Within GGA-PBE, In6GaAs7 [R3m] (+0.5% biaxial strain in the (0001) plane) is found to have a strain normal to the (0001) plane of -0.290 %. Ta3SnS6 [P6_3/mcm] (biaxial ε∥ = -3%, (0001) plane) was studied in GGA-PBE, where its strain normal to the (0001) plane equals 1.495 %. WN [P6_3/mmc] (biaxial ε∥ = -3%, (0001) plane) was studied in GGA-PBEsol, where its strain normal to the (0001) plane equals 1.763 %. Ga4Br7 [R-3m] (+0.75% biaxial strain in the (0001) plane) was studied in r²SCAN, where its strain normal to the (0001) plane equals -0.187 %. Within GGA-PBEsol, Ta4CN [P31m] (+0.5% biaxial strain in the (0001) plane) is found to have a strain normal to the (0001) plane of -0.379 %. TaWSe2Te2 [P-6m2] (biaxial ε∥ = -0.75%, (0001) plane) was studied in PBE+D3(BJ), where its strain normal to the (0001) plane equals 0.550 %. Within LDA, δ-MoN [P63mc] (+1.5% biaxial strain in the (0001) plane) is found to have a strain normal to the (0001) plane of -0.929 %. ordered Hg0.2Cd0.4Zn0.4S [R3m] (biaxial ε∥ = +2%, (0001) plane) was studied in GGA-PBE, where its strain normal to the (0001) plane equals -1.439 %.